{"compound": "NbAl3", "space_group": "I4/mmm, no. 139", "system": "W_Al, most favorable crystallographically distinct site", "method": "PBEsol on r2SCAN geometries", "remark": "not checked against measurements", "solution energy of W relative to bulk W and bulk Al [eV]": 2.31}